{"compound": "BaSr2Ir", "space_group": "Cmcm", "method": "r²SCAN+rVV10", "absorption cross section per unit volume of a small sphere in water from 400 to 700 nm [μm²/μm³]": 24, "absorption cross section per unit volume of a small sphere in water from 700 to 1350 nm [μm²/μm³]": 8.0}
{"compound": "La6CoRuIn2", "space_group": "Fm-3m", "method": "r²SCAN", "absorption cross section per unit volume of a small sphere in water from 400 to 700 nm [μm²/μm³]": 19, "absorption cross section per unit volume of a small sphere in water from 700 to 1350 nm [μm²/μm³]": 5.9}
{"compound": "LaAu9Zn3", "space_group": "C2/m", "method": "r²SCAN", "absorption cross section per unit volume of a small sphere in water from 400 to 700 nm [μm²/μm³]": 23, "absorption cross section per unit volume of a small sphere in water from 700 to 1350 nm [μm²/μm³]": 3.3}
{"compound": "Nb2CrMn", "space_group": "P4/mmm", "method": "r²SCAN", "absorption cross section per unit volume of a small sphere in water from 400 to 700 nm [μm²/μm³]": 7.6, "absorption cross section per unit volume of a small sphere in water from 700 to 1350 nm [μm²/μm³]": 4.3}
{"compound": "Y4N3F", "space_group": "Cmmm", "method": "r²SCAN", "absorption cross section per unit volume of a small sphere in water from 400 to 700 nm [μm²/μm³]": 36, "absorption cross section per unit volume of a small sphere in water from 700 to 1350 nm [μm²/μm³]": 12}
{"compound": "ScMn3Ge2", "space_group": "P63/mmc", "method": "r²SCAN", "absorption cross section per unit volume of a small sphere in water from 400 to 700 nm [μm²/μm³]": 15, "absorption cross section per unit volume of a small sphere in water from 700 to 1350 nm [μm²/μm³]": 5.8}
{"compound": "La6P2NSe3", "space_group": "C2/m", "method": "r²SCAN+rVV10", "absorption cross section per unit volume of a small sphere in water from 400 to 700 nm [μm²/μm³]": 7.4, "absorption cross section per unit volume of a small sphere in water from 700 to 1350 nm [μm²/μm³]": 23}
{"compound": "CaRhSi2", "space_group": "Cmcm", "method": "r²SCAN", "absorption cross section per unit volume of a small sphere in water from 400 to 700 nm [μm²/μm³]": 24, "absorption cross section per unit volume of a small sphere in water from 700 to 1350 nm [μm²/μm³]": 7.4}